DFT results

r2SCAN+D3(BJ) gives Ga2Cu2Se2TeS (C2) (remark: doubtful: it includes the strain energy of another functional's geometry) an energy relative to the composition-weighted average of CuGaSeTe and CuGaSeS in their I212121 forms of 3.723 meV atom⁻¹.
PET-OMat-S+D3(BJ) (machine-learned potential) gives CaSn2Se3 (Immm) a formation energy of -1.00 eV/atom.
MS-PBEl predicts that RuFrCl6 (R-3) (remark: not the ground state) has a formation energy of -0.83 eV/atom.
SevenNet-0+D3(BJ) (machine-learned potential) predicts that Y4In2O9 (Cm) has an ω_max(Γ) of the simulation cell of 616.6 cm⁻¹.
r2SCAN gives CuAgHf2 (P4mm) an electron-phonon resistivity at 300 K of 18.5 μΩ cm.
PET-OMat-S (machine-learned potential) gives PdTa2 (I4/mmm) (remark: without LO-TO splitting) a maximum zone-center phonon frequency (no LO-TO splitting) of 160 cm⁻¹.
SCAN0 gives BiRbCl3F (Cm) a theoretical VBM–CBM gap of 5.30 eV.
MACE-MPA-0 (machine-learned potential) gives Ir4TiSc3 (P4/mmm) (remark: doubtful: it relaxed to a cell whose proportions differ from the given one's by over 8%) a bulk elastic modulus of 168 GPa.
PET-MAD-S 1.6 (machine-learned potential) predicts that MgGeN2 (R3m) (under uniaxial strain of +1% in the [0001] direction) has a mean atomic volume of 12.0 Å³ per atom.
LDA+U gives MgAu2SnSe3Te (Cm) a mean atomic volume of 26.9 Å³ per atom.
GW (G0W0 from r2SCAN) predicts that ilmenite-type MnZnO3 has a theoretical VBM–CBM gap of 3.17 eV.
GLLB-SC gives YGaF6 (Fm-3m) an electron effective mass of 0.69 m0.